[PET-OMAD-S (machine-learned potential)] B5N3PAs (Imm2): cell volume per atom = 8.2 A^3/atom
[MACE-MPA-0 (machine-learned potential)] ordered Ba0.8Sr0.2O (I4/m): Hill-averaged shear modulus G_H = 36.79 GPa, aggregate Young's modulus Y (VRH) = 93.05 GPa, c11 = 116.4 GPa, c12 = 41.19 GPa, c13 = 39.57 GPa, c33 = 119.7 GPa